Computed values

## cubic Ag2AlY (space group Fm-3m, No. 225)
AM05 results
density of electronic states g(E) within roughly 0.2 eV on either side of the Fermi level: 0.365 states/eV per atom
mean magnitude of the group velocity on the Fermi surface: 6.850 10⁵ m/s

## rhombohedral AgIn2Ni2Pd3 (space group R3m, No. 160)
optB88-vdW results
density of electronic states g(E) within roughly 0.2 eV on either side of the Fermi level: 0.566 states/eV per atom

## cubic Au2CoSn (space group Fm-3m, No. 225)
optB88-vdW+SOC results
remark: not the ground state
density of electronic states g(E) within roughly 0.2 eV on either side of the Fermi level: 1.000 states/eV per atom
maximum atom-resolved spin moment: 1.379 μB
maximum absolute local orbital moment: 0.164 μB

## Hf3Zr3GeSi2 (space group P-62m), on the lattice of Hf3Ti3GeSi2
GGA-PBEsol results
density of electronic states g(E) within roughly 0.2 eV on either side of the Fermi level: 0.792 states/eV per atom
G_Hill: 82.02 GPa
E_VRH: 217.8 GPa
elastic constant C11: 314.8 GPa
elastic constant C12: 165.9 GPa
elastic constant C13: 169.8 GPa

## rhombohedral AgCu2Ni3Sn2 (space group R3m, No. 160)
DFT-LDA results
density of electronic states g(E) within roughly 0.2 eV on either side of the Fermi level: 0.471 states/eV per atom

## hexagonal zirconium disulphide (space group P63/mmc, No. 194)
rev-vdW-DF2 results
density of electronic states g(E) within roughly 0.2 eV on either side of the Fermi level: 0.242 states/eV per atom

## orthorhombic As3B2In2Sb (space group Fmm2, No. 42), at 0.5 GPa
r²SCAN results
density of electronic states g(E) within roughly 0.2 eV on either side of the Fermi level: 0.042 states/eV per atom

## monoclinic Al2Mo2TaW3 (space group C2, No. 5), -1% biaxial strain in the (001) plane
r2SCAN+rVV10 results
density of electronic states g(E) within roughly 0.2 eV on either side of the Fermi level: 0.290 states/eV per atom

## trigonal AuCuPd2Sn2 (space group P3m1, No. 156), +1% uniaxial strain along [1-100]
r²SCAN results
density of electronic states g(E) within roughly 0.2 eV on either side of the Fermi level: 0.294 states/eV per atom
total energy per atom referenced to zero strain: -0.606 meV per atom
uniaxial stress (tension positive): -0.993 GPa

## tetragonal Nb7Sn (space group I4/mmm, No. 139), +1.2% biaxial strain in the (110) plane
r²SCAN results
density of electronic states g(E) within roughly 0.2 eV on either side of the Fermi level: 1.147 states/eV per atom
total energy per atom referenced to zero strain: 3.421 meV per atom
half-trace of the in-plane stress tensor (compression negative): 2.390 GPa

## orthorhombic C5CrMo3W (space group Amm2, No. 38)
MS-PBEl results
density of electronic states g(E) within roughly 0.2 eV on either side of the Fermi level: 0.223 states/eV per atom

## orthorhombic STa6Te3 (space group Amm2, No. 38), at 6 GPa
HSE06+D3(BJ) results
density of electronic states g(E) within roughly 0.2 eV on either side of the Fermi level: 0.481 states/eV per atom

## rock-salt indium monophosphide (space group Fm-3m, No. 225)
HSE results
density of electronic states g(E) within roughly 0.2 eV on either side of the Fermi level: 0.414 states/eV per atom
mean magnitude of the group velocity on the Fermi surface: 8.183 10⁵ m/s

## monoclinic Co2Fe2Ni3 (space group Cm, No. 8), on the lattice of Co2Pd2Ni3
HSE results
density of electronic states g(E) within roughly 0.2 eV on either side of the Fermi level: 0.293 states/eV per atom
spin polarization around the Fermi energy: -18.23 %
maximum atom-resolved spin moment: 3.448 μB

## tetragonal Mo3Ta5 (space group P4/mmm, No. 123)
OFR2 results
density of electronic states g(E) within roughly 0.2 eV on either side of the Fermi level: 0.931 states/eV per atom

## orthorhombic InPd2Sr (space group Pmma, No. 51), +2% biaxial strain in the (001) plane
GGA-PBEsol results
density of electronic states g(E) within roughly 0.2 eV on either side of the Fermi level: 0.419 states/eV per atom
total energy per atom referenced to zero strain: 7.128 meV per atom
half-trace of the in-plane stress tensor (compression negative): 2.506 GPa